{"compound": "Si: the Si(001) surface with 2 P, 1 Si and 1 H added, structure 5900ea", "method": "Our DFT code (PBEsol)", "energy change from the start [eV]": 0.85}
{"compound": "(100) monoclinic MgMoO3 surface", "space_group": "C2/m, no. 12", "method": "DFT (r2SCAN)", "specific surface energy [J m-2]": 1.24}
{"compound": "CdTe:Li ([Li] = 10^20.5 cm⁻³, growth temperature 1000 °C, anion share 1)", "method": "VASP (PBEsol)", "base-10 logarithm of the hole concentration per cm³": 20.02, "acceptor energy level [eV]": 0.0498, "base-10 logarithm of the equilibrium solubility in cm⁻³": 21.42, "supersaturation expressed as a chemical potential difference [eV]": -0.161}
{"compound": "(211) orthorhombic YPd2Si surface", "space_group": "Pnma, no. 62", "method": "DFT (r2SCAN)", "specific surface energy [J m-2]": 1.43}
{"compound": "Sc4Sn3O12", "space_group": "P-1", "method": "DFT (r2SCAN)", "ionisation energy of a hydrogen-like donor [meV]": 29.92, "orbit radius of a donor electron in the hydrogenic model [Å]": 13.2, "total (electronic + ionic) dielectric constant ε0 for screening of a point charge": 18.0}
{"compound": "H|Si4|H at +1.5% strain with 12×10¹² holes per cm²", "method": "Quantum ESPRESSO (PBE, charged gate)", "bandgap Stark shift [meV]": -29, "V_gate [V]": -1.22, "capacitance equivalent thickness [nm]": 1.75}
{"compound": "monoclinic CuIn2Se3I", "space_group": "Cm, no. 8", "method": "HSE06+D3", "calculated direct gap Eg^dir [eV]": 1.35, "density [g/cm^3]": 5.69, "signed distance to the hull of all other phases (positive above) [meV atom⁻¹]": 18}
{"compound": "(102) tetragonal HfCuSiAs surface", "space_group": "P4/nmm, no. 129", "method": "DFT (r2SCAN)", "work function Φ [eV]": 4.23}